Q: What does DFT (r2SCAN) give for L12 Ni<sub>3</sub>Ge?
A: The superconducting transition temperature for μ* = 0.10 is 0.00 K and the superconducting transition temperature for μ* = 0.16 is 0.00 K.

Q: What does DFT (r2SCAN) give for CaIn (Pm-3m)?
A: The superconducting transition temperature for μ* = 0.10 is 1.2 K and the superconducting transition temperature for μ* = 0.16 is 0.44 K.

Task: estimate the DFT (r2SCAN) result for YTiPt<sub>6</sub> (P4/mmm).
Answer: superconducting transition temperature for μ* = 0.10 0.00 K and superconducting transition temperature for μ* = 0.16 0.00 K

Task: estimate the DFT (r2SCAN) result for LaCuSi (P6<sub>3</sub>/mmc).
Answer: superconducting transition temperature for μ* = 0.10 0.00 K and superconducting transition temperature for μ* = 0.16 0.00 K

Q: What does DFT (r2SCAN) give for LaRh<sub>2</sub>Ga<sub>2</sub> (P4/nmm)?
A: The superconducting transition temperature for μ* = 0.10 is 4.3 K and the superconducting transition temperature for μ* = 0.16 is 2.8 K.

Q: What does DFT (r2SCAN) give for Y3MgRh4 (R-3m)?
A: The superconducting transition temperature for μ* = 0.10 is 0.00 K and the superconducting transition temperature for μ* = 0.16 is 0.00 K.

Q: What does DFT (r2SCAN) give for Y<sub>2</sub>HfN<sub>3</sub> (Immm)?
A: The superconducting transition temperature for μ* = 0.10 is 1.4 K and the superconducting transition temperature for μ* = 0.16 is 0.18 K.

Q: What does DFT (r2SCAN) give for Sc<sub>2</sub>MgRh<sub>4</sub>In (P4/mmm)?
A: The superconducting transition temperature for μ* = 0.10 is 0.00 K and the superconducting transition temperature for μ* = 0.16 is 0.00 K.

Q: What does DFT (r2SCAN) give for NiPdGe (P4/nmm)?
A: The superconducting transition temperature for μ* = 0.10 is 0.00 K and the superconducting transition temperature for μ* = 0.16 is 0.00 K.

Q: What does DFT (r2SCAN) give for Zr2Ga (I4/mcm)?
A: The superconducting transition temperature for μ* = 0.10 is 2.7 K and the superconducting transition temperature for μ* = 0.16 is 0.93 K.

Q: What does PBEsol + SOC give for TaRu<sub>3</sub> (P-6m2)?
A: The superconducting transition temperature for μ* = 0.10 is 5.5 K and the superconducting transition temperature for μ* = 0.16 is 2.7 K.

Task: estimate the PBEsol + SOC result for TaW (Fd-3m).
Answer: superconducting transition temperature for μ* = 0.10 0.35 K and superconducting transition temperature for μ* = 0.16 0.00 K

Q: What does PBEsol + SOC give for ThCoGa (P-62m)?
A: The superconducting transition temperature for μ* = 0.10 is 0.45 K and the superconducting transition temperature for μ* = 0.16 is 0.00 K.

Task: estimate the PBEsol + SOC result for NiPo (P6<sub>3</sub>/mmc).
Answer: superconducting transition temperature for μ* = 0.10 0.73 K and superconducting transition temperature for μ* = 0.16 0.13 K

Task: estimate the DFT (r2SCAN) result for TiSi2-type TiGe<sub>2</sub>.
Answer: superconducting transition temperature for μ* = 0.10 0.11 K and superconducting transition temperature for μ* = 0.16 0.00 K

Q: What does DFT (r2SCAN) give for HfCuGe<sub>2</sub> (P4/nmm)?
A: The superconducting transition temperature for μ* = 0.10 is 1.2 K and the superconducting transition temperature for μ* = 0.16 is 0.25 K.

Task: estimate the DFT (r2SCAN) result for Y<sub>3</sub>Si<sub>5</sub> (Fdd2).
Answer: superconducting transition temperature for μ* = 0.10 2.2 K and superconducting transition temperature for μ* = 0.16 0.55 K

Q: What does DFT-PBEsol give for ZrTi<sub>4</sub>N<sub>6</sub> (Cmcm)?
A: The superconducting transition temperature for μ* = 0.10 is 17 K and the superconducting transition temperature for μ* = 0.16 is 9.7 K.

Q: What does DFT (r2SCAN) give for Ni2B (I4/mcm)?
A: The superconducting transition temperature for μ* = 0.10 is 0.00 K and the superconducting transition temperature for μ* = 0.16 is 0.00 K.

Task: estimate the PBEsol + SOC result for Sr2MgAu4Al3 (P-4m2).
Answer: superconducting transition temperature for μ* = 0.10 1.7 K and superconducting transition temperature for μ* = 0.16 0.73 K

Task: estimate the DFT (r2SCAN) result for ordered TiGa<sub>0.75</sub>Al<sub>0.25</sub> (Pmmm).
Answer: superconducting transition temperature for μ* = 0.10 0.34 K and superconducting transition temperature for μ* = 0.16 0.00 K

Q: What does PBEsol + SOC give for rock-salt LaSb?
A: The superconducting transition temperature for μ* = 0.10 is 0.00 K and the superconducting transition temperature for μ* = 0.16 is 0.00 K.

Task: estimate the DFT (r2SCAN) result for Ag<sub>3</sub>Sn (Imm2).
Answer: superconducting transition temperature for μ* = 0.10 0.35 K and superconducting transition temperature for μ* = 0.16 0.00 K

Q: What does DFT (r2SCAN) give for LaNi (Cmcm)?
A: The superconducting transition temperature for μ* = 0.10 is 3.5 K and the superconducting transition temperature for μ* = 0.16 is 1.9 K.